Computed values

[r²SCAN] Mn₂PbPd₅ (space group C2/m, #12): K_0 = 138 GPa